Mn3 O5 Y1 in P3m1 by r²SCAN -> average volume per atom 12.8 Å^3/atom
V2AlAs3 in P63/mmc by r2SCAN+rVV10 -> ρ_calc 5.78 g/cm3, energy relative to the most stable decomposition products 202 meV/atom, E_coh 4.25 eV atom⁻¹, density of states at the Fermi level 0.28 per eV per atom
SrInRuO5 in P21/c by r²SCAN -> ρ_calc 5.94 g/cm3, energy relative to the most stable decomposition products 128 meV/atom, E_coh 4.89 eV atom⁻¹
As1 Cd1 Hg1 K4 P1 in R3m by HSE -> calculated smallest valence-to-conduction band separation at the same k-point 1.99 eV, calculated band gap with SOC 1.63 eV
Co3 Cu5 Ni2 Pd2 in P4/nmm by r²SCAN (remark: the magnetic order is undecided) -> net magnetization 0.58 μ_B/atom
Tc2ZnSi3 in P4/nmm by HSE -> calculated energy gap 0.00 eV
Ba1 Sn2 in P-3m1 by r²SCAN -> heat of formation -0.70 eV atom⁻¹
As2 Ba8 Cr4 Hf5 O20 Sc2 V2 in P4/mmm by r²SCAN -> shear modulus G 80 GPa, Young's modulus 198 GPa